Formula & Symmetry & System & Method & Result \\
\hline
LaAgZnAs2 & P3m1 & (10-12) surface, ending in As over Zn, from the bulk band edges & r2SCAN & ionization energy 4.24 eV \\
Ba2MnB6O12 & R-3 & (10-11) surface, ending in O over O, from the bulk band edges & HSE06 & electron affinity 1.00 eV \\
(310) zinc orthostannate surface & Cmmm & half a layer of O termination above Zn, half a layer of O and Sn & r2SCAN & filled surface states above valence top 0.75 eV; tensile surface stress averaged over directions -0.5 N/m \\
ZnSe2O5 & C2/c & (010) surface, ending in 2 O over ZnO, from the bulk band edges & HSE06 & ionization energy 7.96 eV \\